According to r2SCAN+rVV10, Cs3RuCl6 [#12] has a hole effective mass along the b axis of 6.4 m_0, a m* of holes at 3° from the a-axis of 9.4 m_0 and a valence-band hole effective mass at an angle of 3° to the reciprocal axis c* of 45 m_0.

According to r2SCAN+U, Mg30ZnCrO32 [#123] has a hole effective mass mh* in the (001) plane of 27 m_0.

According to DFT (r2SCAN), K3Na2TiF9 [#164] has a hole effective mass mh* in the (001) plane of 4.8 m_0.

At the r2SCAN+rVV10 level, InIBr2 [P-1] shows a hole eff. mass (5° from [01−1]) of 0.86 m_0, a hole eff. mass (15° from [1−1−1]) of 2.0 m_0 and a m* of holes at 17° from the a-axis of 5.8 m_0.

At the r2SCAN+rVV10 level, YPO4·2H2O [#15] shows a hole effective mass at 15° from the c axis of 4.7 m_0, a hole effective mass along the b axis of 9.1 m_0 and a hole eff. mass (15° from bc-plane normal) of 17 m_0.

According to DFT (r2SCAN), Na6CuF12 [#148] has a hole effective mass mh* in the (001) plane of 5.7 m_0 and a hole mass parallel to the c-axis of 9.7 m_0.

According to r2SCAN+rVV10, RbCuI2Br6 [#2] has an effective mass of holes in the [10−1] direction of 3.4 m_0, a hole effective mass at 3° from the normal to the ac plane of 4.9 m_0 and a hole eff. mass (7° from [101]) of 8.5 m_0.

According to r2SCAN+rVV10, C8H7IO2Ru [#2] has a hole eff. mass (16° from [011]) of 13 m_0 and a hole eff. mass (23° from [1−11]) of 25 m_0.

According to DFT (r2SCAN), Ce2CuScS5 [#36] has a hole effective mass along a of 5.7 m_0, a hole effective mass along the b axis of 30 m_0 and a hole mass parallel to the c-axis of 41 m_0.

At the DFT (r2SCAN) level, Ag3PdSc3O8 [#12] shows a m* of holes at 2° from the a-axis of 1.4 m_0, a hole effective mass along the b axis of 3.4 m_0 and a valence-band hole effective mass at an angle of 2° to the reciprocal axis c* of 12 m_0.

According to DFT (r2SCAN), Tl2OsF6 [#164] has a hole mass parallel to the c-axis of 7.5 m_0.

At the r2SCAN+U+rVV10 level, NiHfBr6 [#163] shows a hole effective mass mh* in the (001) plane of 2.2 m_0 and a hole mass parallel to the c-axis of 13 m_0.